{"formula": "Ge3SiO8", "sg": "R-3", "case": "-1.2% biaxial strain in the (0001) plane", "xc": "PBEsol", "strain perpendicular to the (0001) plane [%]": 0.709}
{"formula": "In2Ga2SSe3", "sg": "P3m1", "case": "+2% biaxial strain in the (0001) plane", "xc": "PBE+D3(BJ)", "strain perpendicular to the (0001) plane [%]": -1.467}
{"formula": "CuPt-ordered GaAlAs2", "sg": "R3m", "case": "+3.6% biaxial strain in the (0001) plane", "xc": "PBE", "strain perpendicular to the (0001) plane [%]": -1.517}
{"formula": "Au2CuGe3", "sg": "P-3m1", "case": "+1.5% biaxial strain in the (0001) plane", "xc": "PBE", "strain perpendicular to the (0001) plane [%]": -1.108}
{"formula": "Y2Sc2InN5", "sg": "R3m", "case": "+1% biaxial strain in the (0001) plane", "xc": "PBEsol", "strain perpendicular to the (0001) plane [%]": -0.539}
{"formula": "Ge2C3", "sg": "R3m", "case": "-1% biaxial strain in the (0001) plane", "xc": "rVV10", "strain perpendicular to the (0001) plane [%]": 0.227}
{"formula": "CuPt-ordered Ga2PAs", "case": "+1.5% biaxial strain in the (0001) plane", "xc": "PBE", "strain perpendicular to the (0001) plane [%]": -0.610}
{"formula": "Pt4GeV", "sg": "P-6m2", "case": "-1.2% biaxial strain in the (0001) plane", "xc": "r2SCAN", "strain perpendicular to the (0001) plane [%]": 1.225}
{"formula": "La2Au2SnAs", "sg": "P-6m2", "case": "-3% biaxial strain in the (0001) plane", "xc": "PBE", "strain perpendicular to the (0001) plane [%]": 4.969}
{"formula": "RbBe2BO3F2", "sg": "R32", "case": "-1.2% biaxial strain in the (0001) plane", "xc": "PBEsol", "strain perpendicular to the (0001) plane [%]": 1.479}
{"formula": "GeSiCSn", "sg": "R3m", "case": "-2% biaxial strain in the (0001) plane", "xc": "PBE", "strain perpendicular to the (0001) plane [%]": 0.685}
{"formula": "titanium dioxide", "sg": "P3121", "case": "+1% biaxial strain in the (0001) plane", "xc": "PBEsol", "strain perpendicular to the (0001) plane [%]": -1.319}